DFT results

Task: estimate the DFT (PBEsol) result for ScAu8Ga2 (space group C2/m, #12).
Answer: minimum optical phonon frequency ω_min at the Γ point (imaginary modes negative) 35.49 1/cm

Q: What does DFT (PBEsol) give for La2Pd2In (space group P4/mbm, #127)?
A: The formation enthalpy is -0.82 eV atom⁻¹.

Task: estimate the PET-OMat-S (machine-learned potential) result for a neutral iron antisite on the germanium site (Fe_Ge) (6-fold site) in CuFe2Ge2 (space group Pmma, #51) (30-atom simulation cell, with respect to the elemental phases).
Answer: E_f 0.93 eV

Q: What does HSE06 hybrid DFT give for the Ca3Sn(10-10) surface (space group P63/mmc, #194) (12.3 Å thin film)?
A: The theoretical band gap is 0.00 eV.